First-principles data

Hf5Fe4Zn (space group P4/mmm), (110) surface, 8.8 Å film
functional: SG4
work function: 4.23 eV

RhAl8(100) surface (space group I4/mmm), 8.4 Å thick film
functional: DFT-HSE06
work function: 3.97 eV